{"formula": "non-crystalline Si3N4 with 4.3 surface NH2 and 4.3 surface NH per square nanometer", "case": "tetrakis(dimethylamido)hafnium adsorbed on a full inhibitor layer of acetic acid (bound by AcOH + NH2* → C2H3O2* + NH3; 4.3 per nm²), less one molecule per cell,, 1.16 nm² cell", "xc": "ωB97M-V//r2SCAN+rVV10", "remark": "not checked against measurements; one patch of a glass that a learned potential made; the slab has a lower form", "adsorption energy of the intact molecule, negative when bound [eV]": -1.25}
{"formula": "bare W(110)", "case": "tetrakis(tert-butoxo)hafnium adsorbed on a full inhibitor layer of acetic acid (bound by AcOH → C2H3O2* + ½ H2; 7.4 per nm²), less one molecule per cell,, 1.48 nm² cell", "xc": "optB88-vdW//r2SCAN+rVV10", "remark": "not checked against measurements", "adsorption energy of the intact molecule, negative when bound [eV]": -0.89}
{"formula": "bare Mo(110)", "case": "bis(tert-butylimido)bis(dimethylamido)molybdenum adsorbed on a full inhibitor layer of butanethiol (bound by BuSH → C4H9S* + ½ H2; 5.9 per nm²), 1.54 nm² cell", "xc": "optB88-vdW//r2SCAN+rVV10", "remark": "not checked against measurements", "adsorption energy of the intact molecule, negative when bound [eV]": -0.91}
{"formula": "amorphous Al2O3 with 7.2 OH per nm² plus the O-WCl4* groups left by O-H* + WCl5 → O-WCl4* + HCl", "case": "H2 adsorbed, 1.11 nm² cell", "xc": "optB88-vdW//r2SCAN+rVV10", "remark": "not checked against measurements; one patch of a glass that a learned potential made; the precursor's own reaction is doubtful; the slab has a lower form", "adsorption energy of the intact molecule, negative when bound [eV]": 0.03}
{"formula": "bare TiN(100) slab", "case": "bis(cyclopentadienyl)ruthenium adsorbed on a full inhibitor layer of pyridine (bound by pyridine → C5H4N* + ½ H2; 4.5 per nm²), 1.78 nm² cell", "xc": "rev-vdW-DF2//r2SCAN+rVV10", "remark": "not checked against measurements", "adsorption energy of the intact molecule, negative when bound [eV]": -0.54}
{"formula": "clean Ru(0001)", "case": "bis(ethylcyclopentadienyl)ruthenium adsorbed on a full inhibitor layer of benzotriazole (bound by benzotriazole → C6H5N3*; 1.9 per nm²), 1.57 nm² cell", "xc": "r2SCAN+rVV10", "remark": "not checked against measurements", "adsorption energy of the intact molecule, negative when bound [eV]": -1.15}
{"formula": "methylated a-SiO2 slab modeling SiOCH, bearing 2.8 Si-CH3 groups and 1.4 OH groups per nm²", "case": "N,N-dimethylaniline adsorbed, 1.45 nm² cell", "xc": "ωB97M-V//r2SCAN+rVV10", "remark": "not checked against measurements; one patch of a glass that a learned potential made; the slab may have a lower form", "adsorption energy of the intact molecule, negative when bound [eV]": -0.98}
{"formula": "amorphous HfO2 with 6.7 OH per nm²", "case": "trichloro(cyclopentadienyl)hafnium adsorbed on a full inhibitor layer of bis(dimethylamino)dimethylsilane (bound by SiMe2(NMe2)2 + H* → SiC4H12N* + C2H7N; 1.7 per nm²), 1.19 nm² cell", "xc": "rev-vdW-DF2//r2SCAN+rVV10", "remark": "not checked against measurements; one patch of a glass that a learned potential made", "adsorption energy of the intact molecule, negative when bound [eV]": -0.49}